{"compound": "adsorbate-free Si(100) with p(2×2) dimer buckling", "system": "Ge2H6 adsorbed, surface cell area 1.18 nm²", "method": "r²SCAN+rVV10", "closest H···Si contact, H of the molecule to Si of the surface [angstrom]": 1.76, "maximum fractional increase in the molecule's Ge-H bond length upon adsorption [%]": 6}
{"compound": "amorphous Ga-Zn oxide (Ga:Zn = 5:1)", "system": "H atom (neighbours Ga at 1.67 Å (which has 4 O), Ga at 1.94 Å (4 O); nearest O at 2.43 and 2.52 Å) at an O vacancy holding two H (charge +1; as one H on metal and a hydroxyl; the missing O was bonded to 3 Ga; nearest metals Ga at 1.8 Å, Ga at 1.9 Å, Ga at 2.3 Å, Zn at 2.8 Å and Ga at 3.0 Å)", "method": "LAK on r²SCAN geometries", "remark": "not checked against measurements; a learned potential made the glass; this form is never the stable one in HSE06", "isotropic part of the ¹H hyperfine tensor [MHz]": 19.4, "¹H hyperfine interaction along the principal axis of weakest coupling [MHz]": 16.4, "principal ¹H hyperfine coupling constant of intermediate magnitude [MHz]": 17.2, "largest-magnitude eigenvalue of the ¹H hyperfine matrix [MHz]": 24.6}
{"compound": "amorphous In-Ga-Zn oxide (In:Ga:Zn = 2:1:1)", "system": "In atom (with a share of the trapped electrons; neighbours O at 2.13, 2.24, 2.27 and 2.35 Å; nearest metal Zn at 2.73 Å; 3.96 Å from the defect) at interstitial H (charge -1; as a hydroxyl; nearest metals Ga at 2.4 Å, In at 2.7 Å, In at 2.9 Å, Zn at 2.9 Å and In at 3.1 Å)", "method": "LAK ΔSCF on r²SCAN geometries", "remark": "not checked against measurements; a learned potential made the glass; the structure isn't a minimum in HSE06; it may ionize in a larger cell; metals trap two of the electrons, and in HSE06 such forms are almost never as stable as charge +1; includes a lasting rearrangement of the glass; without the cell's charged background, about 0.2 eV higher per unit of positive charge", "In 3d chemical shift in binding energy, referenced to the average of all In sites in the defect-free film [eV]": -0.58}
{"compound": "InGaZnO4 (amorphous)", "system": "In atom (bonded to 6 O; 3.86 Å from the defect) at an O vacancy (charge 0; the missing O was bonded to 1 In and 3 Ga; nearest metals Ga at 1.8 Å, Ga at 2.3 Å, Ga at 2.3 Å, In at 2.4 Å and Ga at 3.6 Å)", "method": "LAK on r²SCAN geometries", "remark": "such values missed their lab check, which had only other elements; a learned potential made the glass; it may ionize in a larger cell", "quadrupole coupling constant C_Q of ¹¹⁵In [MHz]": -208}
{"compound": "Cu2O(100) surface bearing 5.6 bridging OH groups per nm², representing the native oxide of copper", "system": "reaction O-H* + MoCl5 → O-MoCl4* + HCl at a full inhibitor layer of butylphosphonic acid (bound by BuPO3H2 + OH* → PC4H10O3* + H2O; 5.6 per nm²), less one molecule per cell,, surface cell area 1.43 nm²", "method": "optB88-vdW//r²SCAN+rVV10", "remark": "not checked against measurements; a surface atom is drawn up, over an unknown barrier; the reference layer relaxed to a lower form", "net reaction energy with reactants and products at infinite separation [eV]": 0.86}
{"compound": "first transition state in the aqueous cleavage of the Si-N bond of Si(NH2)(OH)2-NHSiH3 (a cluster model of silicon nitride) by water", "system": "3 further explicit waters, in pure water, associative path; at this point: Si-O forms and 2 H transfers", "method": "B3LYP-D4/C-PCM", "internuclear distance of the scissile Si–N bond to the leaving group [angstrom]": 1.727, "magnitude of the imaginary vibrational frequency [cm^-1]": 1096, "incipient Si–O bond length [angstrom]": 1.934, "angle between the forming bond and the leaving-group bond [degrees]": 88}
{"compound": "the gas-phase reaction Hf(CH3O)(MeCp)2(CH3) → Hf(MeCp)2(CH3) + CH3O", "method": "rev-vdW-DF2//PBE0-D3(BJ)", "remark": "not checked against measurements", "molar enthalpy of reaction at 298 K [kJ/mol]": 435.0}
{"compound": "substitutional Mg on the Ga site at the 180° domain wall lying in the (10-10) plane of wurtzite GaN", "system": "zigzag IDB* wall, defect charge q = -1, A_wall = 197 Å² per defect, flat-wall switching path", "method": "r²SCAN+rVV10", "remark": "not checked against measurements; uncorrected for its images' field, which can attract the wall", "energy barrier for the domain wall to step through the defect in the easier direction [eV]": 6.460, "migration barrier for the domain-wall step through the defect, harder direction [eV]": 6.653, "overall activation energy for the domain wall to cross the defect, easier direction [eV]": 6.812, "highest overall energy barrier for domain-wall motion past the defect in the harder direction [eV]": 6.812}
{"compound": "the reaction CoCp(CO)2(g) + 2 SiH2I2(g) → CoSi2(s) + 5/2 C2H2(g) + 2 CO(g) + 4 HI(g)", "method": "RPBE//rev-vdW-DF2", "remark": "this method missed its lab check, putting depositions too far uphill", "reaction energy from total electronic energies [eV]": 7.52, "reaction free energy ΔG(T = 200 °C, p_i = 1 bar for each gas) [eV]": 3.34, "reaction free energy ΔG(T = 300 °C, p_i = 1 bar for each gas) [eV]": 2.57, "reaction free energy ΔG(T = 400 °C, p_i = 1 bar for each gas) [eV]": 1.80}
{"compound": "oxygen vacancy near the a-Al2O3/a-InGaZn4O7 interface", "system": "6.4 Å into the amorphous InGaZn4O7 from interface 1, total charge +2, reaction: H in the O vacancy + H on a nearby anion → the vacancy + H2", "method": "hybrid DFT (HSE06)", "remark": "one path at one site in one model; the end is hardly a minimum; the products have a lower arrangement; not checked against measurements", "E_a,rev [eV]": 0.01, "reaction energy, ΔE [eV]": 1.21}
{"compound": "MoOI2 adsorbate on Mo5Si3(110), Si-terminated", "method": "rev-vdW-DF2", "adsorption-induced change in zero-point energy [eV]": 0.04, "total net Bader charge summed over the adsorbate atoms [e]": -1.29, "work function shift on adsorption at 1 adsorbate per 1.01 nm² [eV]": -0.31, "highest harmonic wavenumber of the adsorbate [cm^-1]": 641}
{"compound": "cubic Sc2O3", "system": "carbon interstitial", "method": "hybrid DFT (HSE06)", "remark": "a lower state may be missing; the host's gap may be too narrow; this method missed its lab check", "transition level ε(4+/2+) measured from the VBM [eV]": 2.76, "transition level ε(4+/2+) measured down from the CBM [eV]": 2.95, "transition level ε(2+/1+) measured from the VBM [eV]": 3.35, "transition level ε(2+/1+) measured down from the CBM [eV]": 2.36, "transition level ε(1+/0) measured from the VBM [eV]": 3.82, "transition level ε(1+/0) measured down from the CBM [eV]": 1.90}
{"compound": "gaseous RuF(OH)", "system": "name: fluoro(hydroxo)ruthenium", "method": "CCSD(T)//ωB97X-D3(BJ)", "remark": "not checked against measurements", "VIE [eV]": 9.92, "vertical electron affinity (VEA) [eV]": 1.69, "EA_ad [eV]": 1.81, "VDE of the anion [eV]": 1.91}
{"compound": "CH2CH(ads) → C2H2(ads) + H(ads) on the Cu(111) surface", "method": "rev-vdW-DF2", "remark": "not checked against measurements", "reaction energy with each species adsorbed separately [eV]": 0.03}
{"compound": "Al1 N1", "system": "oxygen interstitial, charge -2, C3v symmetry, atom: the defect's O, with 3 Al as neighbours", "method": "RPBE at r²SCAN's lattice", "largest wavenumber from the one-atom partial Hessian (rest of the lattice frozen) [cm^-1]": 629}
{"compound": "N occupying the oxygen site in a-In2O3", "system": "average over sites", "method": "HSE06 (relaxed in HSE06)", "remark": "a learned potential made the glass; not checked against measurements, and a related check on crystals missed", "transition level ε(1+/0) measured down from the CBM [eV]": 0.19, "transition level ε(0/1-) measured down from the CBM [eV]": 0.39, "transition level ε(1+/1-) measured from the VBM [eV]": 1.76, "transition level ε(1+/0) measured from the VBM [eV]": 1.91, "transition level ε(0/1-) measured from the VBM [eV]": 1.70}
{"compound": "diamond (C)", "system": "complex of a monovacancy and substitutional arsenic, charge 0, spin 1/2, about C2h symmetry, nucleus: As with 6 C at 1.99 to 2.02 Å, part of the defect, 2.01 Å from the atom with the most spin", "method": "r²SCAN on HSE06 geometries", "remark": "the isotropic part lacks core polarization; in a test radical the isotropic part was over 25% off the all-electron value", "⁷⁵As isotropic hfcc [MHz]": -161, "⁷⁵As anisotropic hyperfine constant b (A∥ = a + 2b) [MHz]": 10.2}
{"compound": "gaseous SiH2(tBu)", "system": "name: (tert-butyl)dihydridosilicon", "method": "B2GP-PLYP-D3(BJ)//ωB97X-D3(BJ)", "remark": "not checked against measurements", "VIE [eV]": 7.83, "adiabatic ionization energy [eV]": 6.86, "vertical electron affinity (VEA) [eV]": 0.64, "VDE of the anion [eV]": 1.70}
{"compound": "amorphous In-Zn-O with In:Zn = 1:5", "system": "O atom (bonded to 2 In and 1 Zn; to 1 In and 3 Zn without the defect; 2.18 Å from the defect) at an O vacancy (charge +2; the missing O was bonded to 3 In; nearest metals In at 2.1 Å, In at 2.3 Å, In at 2.9 Å, Zn at 2.9 Å and Zn at 3.1 Å)", "method": "DFT (r2SCAN)", "remark": "not checked against measurements; a learned potential made the glass; includes a lasting rearrangement of the glass; without the cell's charged background, about 0.2 eV higher per unit of positive charge; with the core hole its sign may differ", "initial-state O 1s binding energy relative to the average for oxygen in the defect-free film [eV]": 0.20, "ΔE_B(O 1s, initial state) with respect to the same site in the defect-free cell [eV]": 0.43}
{"compound": "ZrO2, tetragonal, S.G. P42/nmc, 6.25% of cation sites occupied by Ge", "system": "lattice-matched to the polar phase's (111) plane under +2% biaxial strain, own minimum-energy orientation, cation disorder from a single Zr30Ge2O64 SQS", "method": "DFT-LDA", "remark": "not checked against measurements", "direction-averaged optical permittivity": 5.44}
{"compound": "hexagonal Pd2 Si1", "space_group": "P-62m, no. 189", "system": "fluorine interstitial, minimum-energy position, CN = 1 (F–Si), via dissociation of HF into dissolved F and free H2", "method": "r²SCAN+rVV10 on rescaled r²SCAN geometries", "remark": "not checked against measurements", "E_sol (no ZPE) [eV]": 1.54, "zero-point-corrected dissolution energy (zero-point term from r²SCAN) [eV]": 1.48}
{"compound": "wurtzite CoO(0001) with 5.7 bridging OH per nm² (a model of native cobalt oxide)", "system": "reaction [C4H9S]* + Hf(NMe2)4 → NMe2* + [C4H9S]Hf(NMe2)3 (Hf(NMe2)4 = tetrakis(dimethylamido)hafnium) at a full inhibitor layer of butanethiol (bound by BuSH + OH* → C4H9S* + H2O; 5.7 per nm²), less one molecule per cell,, at a gas pressure of 10 Pa, in a 1.40 nm² simulation cell", "method": "transition-state theory on optB88-vdW//r²SCAN+rVV10", "remark": "not checked against measurements; from a constrained structure, not a true saddle; the final products' energy is unknown; this method nearly closes the oxide's gap; with estimated vibrations", "log10 of the net turnover frequency in s⁻¹ at 150 °C, neglecting competing reactions": -55.3, "log10 of the net turnover frequency in s⁻¹ at 250 °C, neglecting competing reactions": -45.8, "log10 of the net turnover frequency in s⁻¹ at 350 °C, neglecting competing reactions": -39.3}
{"compound": "the reaction CH2C(O)CHCHCHCH* + O* → CH2C(O)CHCCHCH* + OH* on Rh(111)", "method": "rev-vdW-DF2", "remark": "this method missed its lab check", "transition-state energy relative to the separately adsorbed reactants [eV]": 1.51}
{"compound": "4H-SiC", "system": "complex of the silicon vacancy and the silicon vacancy, kk configuration on Si sites, total magnetic moment 3 μ_B for q = -1 and 4 μ_B for q = -2", "method": "HISS", "remark": "the same atoms are lower as another defect; the spin is unsure; the pair isn't bound at some charges; one vibration describes it poorly; from an extrapolated curve; such values missed their lab check", "S (q = -2, from the q = -1 geometry)": 20}